Calculated properties

[r²SCAN on HSE06 geometries] ZnO (zinc oxide), Ag–vacancy complex (Ag_Zn–Vac_Zn), charge -2, spin 1/2, about Cs symmetry, nucleus: O with 3 Zn at 1.89 Å, 3.33 Å from the atom with the most spin, mean of 2 alike: ¹⁷O quadrupole coupling constant = 3.97 MHz, ∫(ρ↑ − ρ↓) dV over the atom's Voronoi cell = 0.011 electrons
[transition-state theory with Eckart tunneling on ωB97M-V//ωB97X-D3(BJ)] gas-phase abstraction Al(CH3CH(CH3)O)(CH3)2 + O → Al(CH3CH(CH3)O)(CH2)(CH3) + OH (remark: in ωB97M-V at 300 °C it's limited by collisions, so only an upper bound; overstated, as the saddle lies below the reactants; the pair may be trapped as a complex): log₁₀ of the second-order rate constant (cm³ molecule⁻¹ s⁻¹) in the infinite-pressure limit at 100 °C = -9.2, log₁₀ of the second-order rate constant (cm³ molecule⁻¹ s⁻¹) in the infinite-pressure limit at 200 °C = -9.2, log₁₀ of the second-order rate constant (cm³ molecule⁻¹ s⁻¹) in the infinite-pressure limit at 300 °C = -9.1, log₁₀ of the second-order rate constant (cm³ molecule⁻¹ s⁻¹) in the infinite-pressure limit at 400 °C = -9.1